Computed values

r2SCAN+rVV10 run on Mn2PtAl2 in C2/m finished: density = 8.44 g/cm³, cohesive energy = 4.64 eV/atom, states at Fermi level = 0.432 per eV per atom
r2SCAN+rVV10 run on Ni5V2O9F3 in P1 finished: density = 4.87 g/cm³, energy above competing phases = 41 meV/atom, cohesive energy = 5.25 eV/atom